## cubic Cs₂KCrBr₆(110) surface (Fm3̄m, #225), 11.8-Å-thick slab
HSE12 results
ionization energy: 6.89 eV